First-principles data

At the r2SCAN meta-GGA level, a substitutional manganese impurity at the silicon site (Mn<sub>Si</sub>) (site 2 of 4) in 8H-carborundum (12.5% Mn substitution) shows a unit-cell parameter a of 3.082 Å, a unit cell dimension c of 20.34 Å, a mean dopant-site bond length (CN = 4) of 1.951 Å and a ΔV/V (per-atom volumes) of 1.190 %. According to r2SCAN meta-GGA, a substitutional germanium impurity at the phosphorus site (Ge<sub>P</sub>) (next to 3 Nb and 3 Ta) in Ta<sub>2</sub>Nb<sub>4</sub>As<sub>3</sub>P<sub>3</sub> in C2 (1 out of 9) has a unit-cell parameter a of 4.814 Å, a cell length b of 11.59 Å, a unit cell dimension c of 7.588 Å, a mean dopant-site bond length (CN = 6) of 2.612 Å and a ΔV/V (per-atom volumes) of 0.549 %. According to r2SCAN+D3(BJ), NbMo3Se7Te in P1 has a unit-cell parameter a of 3.374 Å, a cell length b of 5.843 Å and a unit cell dimension c of 13.46 Å. At the r2SCAN meta-GGA level, La<sub>4</sub>Pt<sub>3</sub>Cu in Pmm2 shows a unit-cell parameter a of 3.984 Å, a cell length b of 4.496 Å and a unit cell dimension c of 11.31 Å. At the r2SCAN meta-GGA level, a substitutional oxygen impurity at the nitrogen site (O<sub>N</sub>) (site 3 of 4) in InGaN<sub>2</sub> in Pc (1 out of 16) shows a unit-cell parameter a of 6.473 Å, a cell length b of 5.809 Å, a unit cell dimension c of 6.405 Å, a mean dopant-site bond length (CN = 4) of 2.140 Å and a ΔV/V (per-atom volumes) of 0.916 %. At the r2SCAN meta-GGA level, a substitutional carbon impurity at the sulfur site (C<sub>S</sub>) (site 1 of 3) in monoclinic digallium trisulfide (1 out of 24) shows a unit-cell parameter a of 11.20 Å, a cell length b of 6.421 Å, a unit cell dimension c of 6.979 Å, a mean dopant-site bond length (CN = 3) of 1.959 Å and a ΔV/V (per-atom volumes) of -1.729 %. According to r2SCAN meta-GGA, a substitutional ruthenium impurity at the osmium site (Ru<sub>Os</sub>) (site 2 of 2) in osmium disilicide in Cmce (1 out of 8) has a unit-cell parameter a of 10.17 Å, a cell length b of 8.103 Å, a unit cell dimension c of 8.216 Å, a mean dopant-site bond length (CN = 8) of 2.476 Å and a ΔV/V (per-atom volumes) of -0.139 %. According to r2SCAN meta-GGA, CaLa4Zn5 in P4/mmm has a unit-cell parameter a of 3.747 Å, a unit cell dimension c of 18.63 Å, a density of 5.858 g/cc, an average nearest-neighbour interatomic distance of 3.230 Å and a shortest nearest-neighbor distance of 3.222 Å. At the r2SCAN meta-GGA level, a substitutional cadmium impurity at the gallium site (Cd<sub>Ga</sub>) in AgZn<sub>2</sub>GaSe<sub>4</sub> in Pm (1 out of 4) shows a unit-cell parameter a of 6.762 Å, a cell length b of 4.005 Å, a unit cell dimension c of 7.144 Å, a mean dopant-site bond length (CN = 4) of 2.657 Å and a ΔV/V (per-atom volumes) of 0.852 %. At the r2SCAN meta-GGA level, a substitutional arsenic impurity at the selenium site (As<sub>Se</sub>) in Bi<sub>3</sub>SeS<sub>3</sub> in P2<sub>1</sub>/m (1 out of 4) shows a unit-cell parameter a of 8.752 Å, a cell length b of 4.031 Å, a unit cell dimension c of 11.48 Å, a mean dopant-site bond length (CN = 6) of 3.011 Å and a ΔV/V (per-atom volumes) of 0.352 %. At the r2SCAN meta-GGA level, a substitutional zirconium impurity at the indium site (Zr<sub>In</sub>) in CsCl-type RhIn (12.5% Zr substitution) shows a unit-cell parameter a of 3.211 Å, a mean dopant-site bond length (CN = 8) of 2.779 Å and a ΔV/V (per-atom volumes) of 0.698 %. At the r2SCAN meta-GGA level, a substitutional chromium impurity at the vanadium site (Cr<sub>V</sub>) (site 2 of 3) in V<sub>3</sub>RuNi<sub>3</sub>Si<sub>5</sub> in R3m (1 out of 9) shows a unit-cell parameter a of 3.828 Å, a unit cell dimension c of 39.55 Å, a mean dopant-site bond length (CN = 10) of 2.630 Å and a ΔV/V (per-atom volumes) of 0.097 %. According to r2SCAN meta-GGA, Al substituting for Hg in HgZn2SSe2 in P3m1 (1 in 4) has a unit-cell parameter a of 4.015 Å, a unit cell dimension c of 10.09 Å, a mean dopant-site bond length (CN = 4) of 2.410 Å and a ΔV/V (per-atom volumes) of -0.891 %. According to r2SCAN+D3(BJ), a substitutional phosphorus impurity at the sulfur site (P<sub>S</sub>) (3-fold site) in Bi<sub>3</sub>S<sub>4</sub> in R-3m (1 out of 16) has a unit-cell parameter a of 4.135 Å, a unit cell dimension c of 37.16 Å, a mean dopant-site bond length (CN = 3) of 2.699 Å and a ΔV/V (per-atom volumes) of 0.159 %. According to r2SCAN meta-GGA, a substitutional aluminum impurity at the platinum site (Al<sub>Pt</sub>) in Cu3Au-type MnPt<sub>3</sub> (1 out of 24) has a unit-cell parameter a of 3.905 Å, a mean dopant-site bond length (CN = 12) of 2.735 Å and a ΔV/V (per-atom volumes) of -0.199 %. According to HSE06 hybrid DFT, InAl3AsSb3 in Pm has a unit-cell parameter a of 7.519 Å, a cell length b of 4.335 Å, a unit cell dimension c of 7.546 Å, a density of 4.553 g/cc, an average nearest-neighbour interatomic distance of 2.598 Å and an average distance d<sub>avg</sub> from As to the 4 nearest atoms of 2.575 Å. At the r2SCAN meta-GGA level, a substitutional phosphorus impurity at the nitrogen site (P<sub>N</sub>) (site 2 of 6) in ScGaAl<sub>4</sub>N<sub>6</sub> in P3m1 (1 out of 24) shows a unit-cell parameter a of 3.212 Å, a unit cell dimension c of 15.55 Å, a mean dopant-site bond length (CN = 4) of 2.180 Å and a ΔV/V (per-atom volumes) of 3.211 %. According to r2SCAN meta-GGA, a substitutional gallium impurity at the germanium site (Ga<sub>Ge</sub>) in Ag<sub>2</sub>GeS<sub>3</sub> in Cmc2<sub>1</sub> (1 out of 6) has a unit-cell parameter a of 11.71 Å, a cell length b of 7.034 Å, a unit cell dimension c of 6.488 Å, a mean dopant-site bond length (CN = 4) of 2.291 Å and a ΔV/V (per-atom volumes) of -0.456 %. According to r2SCAN meta-GGA, TiVO<sub>3</sub> in R32 has a unit-cell parameter a of 5.006 Å and a unit cell dimension c of 14.09 Å. According to r2SCAN meta-GGA, Fe<sub>4</sub>Pt<sub>4</sub>Ni<sub>5</sub> in P-1 has a unit-cell parameter a of 3.716 Å, a cell length b of 6.919 Å and a unit cell dimension c of 6.919 Å. According to HSE06 hybrid DFT, InAl<sub>2</sub>As<sub>3</sub> in Pmn2<sub>1</sub> has a unit-cell parameter a of 4.112 Å, a cell length b of 12.38 Å, a unit cell dimension c of 5.807 Å, a density of 4.423 g/cc, an average nearest-neighbour interatomic distance of 2.482 Å and a shortest nearest-neighbor distance of 2.446 Å. According to r2SCAN meta-GGA, Se substituting for As in SrAuAs in P63/mmc (1 in 8) has a unit-cell parameter a of 4.530 Å, a unit cell dimension c of 8.430 Å, a mean dopant-site bond length (CN = 3) of 2.821 Å and a ΔV/V (per-atom volumes) of 0.738 %. According to r2SCAN meta-GGA, Cd substituting for Au in BaMg2Au in R3m (1 in 8) has a unit-cell parameter a of 4.837 Å, a unit cell dimension c of 18.22 Å, a mean dopant-site bond length (CN = 7) of 3.052 Å and a ΔV/V (per-atom volumes) of 1.290 %. At the r2SCAN meta-GGA level, a substitutional germanium impurity at the arsenic site (Ge<sub>As</sub>) in Ti<sub>4</sub>N<sub>2</sub>AsSb in P-6m2 (1 out of 4) shows a unit-cell parameter a of 3.214 Å, a unit cell dimension c of 12.27 Å, a mean dopant-site bond length (CN = 6) of 2.639 Å and a ΔV/V (per-atom volumes) of 0.090 %. According to r2SCAN+D3(BJ), Sn<sub>2</sub>PtS<sub>2</sub>Se<sub>4</sub> in Cm has a unit-cell parameter a of 13.53 Å, a cell length b of 3.732 Å, a unit cell dimension c of 8.770 Å, a density of 6.293 g/cc, an average nearest-neighbour interatomic distance of 2.538 Å and a cell angle beta (conventional cell) of 104.4 degrees. According to HSE06 hybrid DFT, a substitutional arsenic impurity at the sulfur site (As<sub>S</sub>) in Rb<sub>3</sub>TaS<sub>2</sub>Se<sub>2</sub> in Fmm2 (25% As substitution) has a unit-cell parameter a of 10.51 Å, a cell length b of 12.88 Å, a unit cell dimension c of 8.578 Å, a d<sub>avg</sub> (doped site to nearest atom) of 2.453 Å and a ΔV/V (per-atom volumes) of 2.165 %. At the DFT (PBEsol) level, a substitutional aluminum impurity at the zinc site (Al<sub>Zn</sub>) (6-fold site) in Y<sub>2</sub>AuZn<sub>5</sub> in P2<sub>1</sub>/m (1 out of 20) shows a unit-cell parameter a of 4.155 Å, a cell length b of 8.894 Å, a unit cell dimension c of 8.232 Å, a mean dopant-site bond length (CN = 6) of 2.618 Å and a ΔV/V (per-atom volumes) of 0.369 %. According to r2SCAN meta-GGA, a substitutional thallium impurity at the aluminum site (Tl<sub>Al</sub>) (site 2 of 2) in La<sub>5</sub>InAl<sub>4</sub> in P4/mmm (1 out of 16) has a unit-cell parameter a of 3.837 Å, a unit cell dimension c of 19.41 Å, a mean dopant-site bond length (CN = 8) of 3.375 Å and a ΔV/V (per-atom volumes) of 0.737 %. At the r2SCAN meta-GGA level, YZr<sub>2</sub>Pt<sub>9</sub> in P4/mmm shows a unit-cell parameter a of 4.047 Å and a unit cell dimension c of 12.13 Å. At the r2SCAN meta-GGA level, Pb<sub>7</sub>Sn<sub>2</sub> in P-31m shows a unit-cell parameter a of 6.073 Å, a unit cell dimension c of 8.571 Å, a density of 10.24 g/cc, an average nearest-neighbour interatomic distance of 3.441 Å and an average distance d<sub>avg</sub> from Sn to the 12 nearest atoms of 3.473 Å. According to r2SCAN meta-GGA, Pb substituting for Al (site 2 of 5) in La2AuAl7 in P4mm (1 in 28) has a unit-cell parameter a of 4.393 Å, a unit cell dimension c of 11.05 Å, a mean dopant-site bond length (CN = 5) of 2.810 Å and a ΔV/V (per-atom volumes) of 1.512 %. At the DFT (PBEsol) level, a (110) film of ThSb (about 11 Å thick) shows a unit-cell parameter a of 3.809 Å, a cell length b of 5.386 Å, an average nearest-neighbour interatomic distance of 3.233 Å and a thickness t measured between outermost atomic centres of 8.305 Å.